Calculated properties

rev-vdW-DF2 run on the reaction CH3O* + NH3* → CH3OH* + NH2* on N-terminated ε-TaN(10-11) finished: N-H bond length in the transition state (breaking bond) = 1.85 Å, length of the forming O-H bond in the transition state = 1.04 Å, ν_imag of the transition state (magnitude, slab frozen) = 65 cm-1, q_Bader(ads) at the TS = -0.59 e, E_ZPE(TS) − E_ZPE(IS) = -0.06 eV
rev-vdW-DF2 run on step in which adsorbed NH2 and adsorbed O react to give adsorbed NH and adsorbed OH on Ir(211) (remark: the barrier may be too low, as DFT didn't follow the whole path; a much lower path may exist) finished: N-H bond length in the transition state (breaking bond) = 1.41 Å, length of the forming H-O bond in the transition state = 1.14 Å, ν_imag of the transition state (magnitude, slab frozen) = 863 cm-1, q_Bader(ads) at the TS = -0.86 e, E_ZPE(TS) − E_ZPE(IS) = -0.14 eV
rev-vdW-DF2 run on the reaction Mo(N(CH3)2)(NH3)* → Mo(HN(CH3)2)(NH2)* on Mo/N-terminated β-Mo2N(001) finished: N-H bond length in the transition state (breaking bond) = 1.28 Å, length of the forming N-H bond in the transition state = 1.34 Å, ν_imag of the transition state (magnitude, slab frozen) = 1331 cm-1, q_Bader(ads) at the TS = 0.09 e, E_ZPE(TS) − E_ZPE(IS) = -0.18 eV
rev-vdW-DF2 run on reaction Ti(N(CH3)2)2(NH2)(Cp)* → Ti(N(CH3)2)2Cp(NH)* + H* on N/Ti-terminated TiN(100) finished: N-H bond length in the transition state (breaking bond) = 1.39 Å, ν_imag of the transition state (magnitude, slab frozen) = 1456 cm-1, q_Bader(ads) at the TS = -0.62 e, E_ZPE(TS) − E_ZPE(IS) = -0.16 eV
rev-vdW-DF2 run on NH3(ads) → NH2(ads) + H(ads) on Mo(110) at a C6H6 precoverage of 1.7 nm⁻², cell cross-section 1.75 nm^2 finished: N-H bond length in the transition state (breaking bond) = 1.32 Å, ν_imag of the transition state (magnitude, slab frozen) = 1274 cm-1, q_Bader(ads) at the TS = -0.35 e, E_ZPE(TS) − E_ZPE(IS) = -0.18 eV
rev-vdW-DF2 run on *NH2NH → *NH2N + *H on the Hf/N-terminated HfN(100) facet finished: N-H bond length in the transition state (breaking bond) = 1.50 Å, ν_imag of the transition state (magnitude, slab frozen) = 1354 cm-1, q_Bader(ads) at the TS = -1.11 e, E_ZPE(TS) − E_ZPE(IS) = -0.16 eV
rev-vdW-DF2 run on step NH3* + O* → NH2* + OH* on Ru(10-15) with a preadsorbed O coverage of 8.9 nm⁻², cell cross-section 1.35 nm^2 (remark: the layer rearranges into a higher form than its reference, and a lower one may exist; the search may have missed a lower arrangement of the layer) finished: N-H bond length in the transition state (breaking bond) = 1.90 Å, length of the forming H-O bond in the transition state = 1.01 Å, ν_imag of the transition state (magnitude, slab frozen) = 108 cm-1, q_Bader(ads) at the TS = -0.71 e, E_ZPE(TS) − E_ZPE(IS) = -0.11 eV
rev-vdW-DF2 run on dissociation of adsorbed CH3NH2 into adsorbed CH3NH and H on Rh(111) finished: N-H bond length in the transition state (breaking bond) = 1.65 Å, ν_imag of the transition state (magnitude, slab frozen) = 978 cm-1, q_Bader(ads) at the TS = -0.11 e, E_ZPE(TS) − E_ZPE(IS) = -0.28 eV
rev-vdW-DF2 run on Me-amd* + NH3* → HMe-amd* + NH2* on the Cu(111) surface, HMe-amd: N,N'-dimethylacetamidine, Me-amd: N,N'-dimethylacetamidinate finished: N-H bond length in the transition state (breaking bond) = 1.72 Å, length of the forming N-H bond in the transition state = 1.08 Å, ν_imag of the transition state (magnitude, slab frozen) = 104 cm-1, q_Bader(ads) at the TS = -0.42 e, E_ZPE(TS) − E_ZPE(IS) = -0.04 eV
rev-vdW-DF2 run on reaction NH3* + Cl* → NH2* + HCl* on the Co/Si-terminated CoSi2(110) surface finished: N-H bond length in the transition state (breaking bond) = 2.05 Å, length of the forming H-Cl bond in the transition state = 1.32 Å, ν_imag of the transition state (magnitude, slab frozen) = 86 cm-1, q_Bader(ads) at the TS = -0.68 e, E_ZPE(TS) − E_ZPE(IS) = -0.15 eV
rev-vdW-DF2 run on dissociation of CH2NH2* into CH2NH* and H* on Si-terminated hexagonal MoSi2(10-11) finished: N-H bond length in the transition state (breaking bond) = 1.46 Å, ν_imag of the transition state (magnitude, slab frozen) = 1209 cm-1, q_Bader(ads) at the TS = -1.14 e, E_ZPE(TS) − E_ZPE(IS) = -0.22 eV